DFT results

r²SCAN+rVV10 run on free-standing Hf0.5Zr0.5O2 slab (parent phase: polar orthorhombic Pca21, orientation: (001), cation layers: 6), polar axis c, Hf and Zr in alternate planes, with 1 NH3 taken up on each face per 26 Å² cell, faces named by its polarization as cut (remark: not checked against measurements; the film left that phase as it relaxed, and what it became depends on the search) finished: spacing between cation layers 1 and 2 (counted from the polarization's positive face) = 2.272 Å, spacing between cation layers 2 and 3 (counted from the polarization's positive face) = 2.837 Å, spacing between cation layers 3 and 4 (counted from the polarization's positive face) = 2.301 Å, spacing between cation layers 4 and 5 (counted from the polarization's positive face) = 2.838 Å, spacing between cation layers 5 and 6 (counted from the polarization's positive face) = 2.278 Å
r²SCAN+rVV10 run on free-standing HfO2 slab (parent phase: polar orthorhombic Pca21, orientation: (111), cation layers: 5), polar axis c, 1×2 cell, with 1 × (O²⁻ added on the positive face and O²⁻ taken off on the negative face) per 90 Å² cell (remark: not checked against measurements) finished: spacing between cation layers 1 and 2 (counted from the polarization's positive face) = 2.959 Å, spacing between cation layers 2 and 3 (counted from the polarization's positive face) = 2.932 Å, spacing between cation layers 3 and 4 (counted from the polarization's positive face) = 2.941 Å, spacing between cation layers 4 and 5 (counted from the polarization's positive face) = 2.937 Å